Calculated properties

[harmonic transition-state theory on optB88-vdW//rev-vdW-DF2] the reaction CH3OH* → CH3O* + H* on Ir(211) precovered with 9.1 CO per nm², 1.09 nm² cell (remark: the same calculation in rev-vdW-DF2 missed its lab check on clean surfaces' barriers; any barrier to entering the layer is left out): log10 of the reaction probability per collision from the gas (300 °C, if the layer doesn't block it) = -4.2
[harmonic transition-state theory on optB88-vdW//rev-vdW-DF2] the reaction Ti(C6H6)2* → Ti(cyclo[CCHCHCHCHCH])(C6H6)* + H* on Si-terminated C54-TiSi2(111) precovered with 8.8 Cl per nm², 1.82 nm² cell (remark: the same calculation in rev-vdW-DF2 missed its lab check on clean surfaces' barriers; the layer has a lower arrangement that the search missed; the barrier may be far too high, as the path may not begin at the reactant's lowest pose; the surface itself rearranges; the layer rearranges into a higher form than its reference, and a lower one may exist; may include a further rebuilding of the surface; any barrier to entering the layer is left out; only an estimate, as no saddle converged; may be too fast, as any rise to the separated fragments isn't counted): log10 of the reaction probability per collision from the gas (300 °C, if the layer doesn't block it) = -0.2
[harmonic transition-state theory on rev-vdW-DF2] elementary step NH3* → NH2* + H* on F-covered Mo(321) with 10.8 preadsorbed F atoms per nm², slab cell with a surface area of 1.11 nm² (remark: this method missed its lab check on clean surfaces' barriers; any barrier to entering the layer is left out): log10 of the reaction probability per collision from the gas (300 °C, if the layer doesn't block it) = -4.9
[harmonic transition-state theory on rev-vdW-DF2] CH3CH2OH* → CH3CHOH* + H* on Ru(0001) precovered with 9.8 CO/nm², slab cell with a surface area of 1.02 nm² (remark: this method missed its lab check on clean surfaces' barriers; the barrier may be too high, as the path starts above the reactants' lowest state; any barrier to entering the layer is left out): log10 of the reaction probability per collision from the gas (300 °C, if the layer doesn't block it) = -6.4